Simulation summary

Crystal; Symmetry; System; Method; Remark; Result
monoclinic zirconium dioxide; -; oxygen self-interstitial next to the hydrogen interstitial, charge 0, spin 1/2, about C1 symmetry, nucleus: Zr with 8 O at 2.10 to 2.40 Å, 2.21 Å from the atom with the most spin; PBEsol on HSE06 geometries; "this charge is never the stable one; the sign means little, as η is near 1"; quadrupole interaction constant eQV_zz/h for zirconium-91 -32.6 MHz
ordered Hf₀.₅Zr₀.₅O₂; No. 7; oxygen vacancy defect next to carbon incorporated on the oxygen sublattice, polar orthorhombic phase, Hf and Zr in alternate (001) planes, charge +1, spin 1/2, on the O site with 2 Hf and 2 Zr at a mean 2.19 Å and the O site with 2 Hf and 2 Zr at a mean 2.19 Å, about C1 symmetry, nucleus: Zr with 6 O at 2.06 to 2.37 Å and 1 C at 2.45 Å, 2.45 Å from the atom with the most spin; r2SCAN on HSE06 geometries; this charge is never the stable one; "quadrupole interaction constant eQV_zz/h for zirconium-91 -17.7 MHz; spin density integrated over the atom's Voronoi cell 0.040 electrons"
zirconium orthosilicate (ZrSiO₄); No. 141; silicon vacancy defect, charge -1, spin 1/2, about C1 symmetry, nucleus: Zr with 8 O at 1.98 to 2.39 Å, 3.21 Å from the atom with the most spin; DD-PBE0 on HSE06 geometries; the state is in doubt; "quadrupole interaction constant eQV_zz/h for zirconium-91 28.4 MHz; spin density integrated over the atom's Voronoi cell -0.002 electrons"